Calculated properties

rev-vdW-DF2 on r²SCAN+rVV10 geometries predicts that one Ar atom on free-standing graphene with a six-atom hole (one ring) whose 6 rim atoms each carry one H (remark: r2SCAN+rVV10 missed its lab check on the few such cases measured; partly strain, at r2SCAN+rVV10's lattice constant) has an energy at the top of the permeation barrier, measured from the gas-phase level of 2.09 eV and a permeation barrier from the physisorbed state of 2.21 eV.

r²SCAN+rVV10 predicts that the complex of one CO molecule with a free-standing hexagonal BN monolayer whose pore (one missing six-atom ring) is lined by 6 H atoms, one per rim atom (remark: r2SCAN+rVV10 missed its lab check on the few such cases measured) has an energy at the top of the permeation barrier, measured from the gas-phase level of 1.30 eV, an adsorption energy (in its physisorption well on the way out, negative if bound) of -0.128 eV, an adsorption energy (in its physisorption well on the way in, negative if bound) of -0.123 eV and a barrier to pass through the sheet from its deepest physisorption well of 1.42 eV.

rev-vdW-DF2 on r²SCAN+rVV10 geometries predicts that one Kr atom on free-standing monolayer h-BN with a triangular nine-atom hole (six B and three N) whose 9 rim atoms each carry one H (remark: r2SCAN+rVV10 missed its lab check on the few such cases measured; partly strain, at r2SCAN+rVV10's lattice constant) has an energy at the top of the permeation barrier, measured from the gas-phase level of 0.168 eV and a permeation barrier from the physisorbed state of 0.32 eV.

rev-vdW-DF2 on r²SCAN+rVV10 geometries predicts that one CH4 molecule on free-standing graphene with a six-atom hole (one ring) whose 6 rim atoms are replaced by O (remark: r2SCAN+rVV10 missed its lab check on the few such cases measured; partly strain, at r2SCAN+rVV10's lattice constant) has an energy at the top of the permeation barrier, measured from the gas-phase level of 0.83 eV and a permeation barrier from the physisorbed state of 0.98 eV.

HSE06-D3(BJ) on r²SCAN+rVV10 geometries gives one H2 molecule on free-standing monolayer 1H-WS2 with two S vacancies, one in each face and as close as they can be (remark: r2SCAN+rVV10 missed its lab check on the few such cases measured; one such state, which may not be the lowest) an energy relative to the free gas (dissociated and chemisorbed) of -0.69 eV.

rev-vdW-DF2 on r²SCAN+rVV10 geometries gives one Xe atom on free-standing pristine hexagonal bilayer SiO2 (remark: r2SCAN+rVV10 missed its lab check on the few such cases measured; partly strain, at r2SCAN+rVV10's lattice constant) an energy at the top of the permeation barrier, measured from the gas-phase level of 3.06 eV, a permeation barrier from the physisorbed state of 3.20 eV and a ΔE‡ (in-pore well → highest point of the path through) of 2.11 eV.

RPBE-D3(0) on r²SCAN+rVV10 geometries gives one He atom on free-standing graphene with a six-atom hole (one ring) whose 6 rim atoms each carry one H (remark: r2SCAN+rVV10 missed its lab check on the few such cases measured; partly strain, at r2SCAN+rVV10's lattice constant) an energy at the top of the permeation barrier, measured from the gas-phase level of 0.38 eV and a permeation barrier from the physisorbed state of 0.42 eV.

r²SCAN+rVV10 predicts that one N2 molecule on free-standing monolayer 1H-MoS2 with one Mo vacancy (remark: r2SCAN+rVV10 missed its lab check on the few such cases measured; the gas bonds to the opening on its way, and may stay there) has an energy at the top of the permeation barrier, measured from the gas-phase level of 3.38 eV and a permeation barrier from the physisorbed state of 3.48 eV.

RPBE-D3(0) on r²SCAN+rVV10 geometries gives one Ne atom on free-standing graphene with a 21.8° tilt boundary of pentagons and heptagons (remark: r2SCAN+rVV10 missed its lab check on the few such cases measured; partly strain, at r2SCAN+rVV10's lattice constant) an energy at the top of the permeation barrier, measured from the gas-phase level of 13.03 eV and a permeation barrier from the physisorbed state of 13.06 eV.

rev-vdW-DF2 on r²SCAN+rVV10 geometries gives one Ne atom on free-standing monolayer 1H-MoS2 with one Mo vacancy (remark: r2SCAN+rVV10 missed its lab check on the few such cases measured; partly strain, at r2SCAN+rVV10's lattice constant) an energy at the top of the permeation barrier, measured from the gas-phase level of 2.39 eV, a permeation barrier from the physisorbed state of 2.43 eV and a ΔE‡ (in-pore well → highest point of the path through) of 0.62 eV.

RPBE-D3(0) on r²SCAN+rVV10 geometries gives a single Kr atom on freestanding graphene with one O-substituted nanopore (six-carbon ring removed, all 6 rim C atoms replaced) (remark: r2SCAN+rVV10 missed its lab check on the few such cases measured; partly strain, at r2SCAN+rVV10's lattice constant) an energy at the top of the permeation barrier, measured from the gas-phase level of 1.00 eV and a permeation barrier from the physisorbed state of 1.12 eV.

r²SCAN+rVV10 gives one Ar atom on free-standing monolayer h-BN with a six-atom hole (one ring) whose 6 rim atoms each carry one H (remark: r2SCAN+rVV10 missed its lab check on the few such cases measured) an energy at the top of the permeation barrier, measured from the gas-phase level of 1.65 eV, an Ead at the equilibrium physisorption distance (negative means bound) of -0.110 eV and a permeation barrier from the physisorbed state of 1.76 eV.

rev-vdW-DF2 on r²SCAN+rVV10 geometries predicts that one He atom on free-standing monolayer 1T-HfS2 with one S vacancy in the upper face (remark: r2SCAN+rVV10 missed its lab check on the few such cases measured; partly strain, at r2SCAN+rVV10's lattice constant) has an energy at the top of the permeation barrier, measured from the gas-phase level of 2.22 eV and a barrier to pass through the sheet from its physisorption well on the upper side of 2.25 eV.

rev-vdW-DF2 on r²SCAN+rVV10 geometries gives one Ar atom on free-standing pristine monolayer 1H-MoS2 (remark: r2SCAN+rVV10 missed its lab check on the few such cases measured; partly strain, at r2SCAN+rVV10's lattice constant) an energy at the top of the permeation barrier, measured from the gas-phase level of 12.73 eV and a permeation barrier from the physisorbed state of 12.82 eV.

RPBE-D3(0) on rev-vdW-DF2 geometries predicts that an isolated Ne atom on free-standing pristine single-layer 1H-TaS2 (remark: r2SCAN+rVV10 missed its lab check on the few such cases measured; partly strain, at rev-vdW-DF2's lattice constant) has an energy at the top of the permeation barrier, measured from the gas-phase level of 5.94 eV, a permeation barrier from the physisorbed state of 5.99 eV and a ΔE‡ (in-pore well → highest point of the path through) of 0.103 eV.

r²SCAN+rVV10 gives an isolated Ne atom on free-standing pristine single-layer 1H-MoSe2 (remark: r2SCAN+rVV10 missed its lab check on the few such cases measured) an energy at the top of the permeation barrier, measured from the gas-phase level of 6.87 eV, an Ead at the equilibrium physisorption distance (negative means bound) of -0.051 eV, an energy in the potential well inside the pore with respect to the isolated gas species of 6.63 eV, a permeation barrier from the physisorbed state of 6.92 eV and a ΔE‡ (in-pore well → highest point of the path through) of 0.236 eV.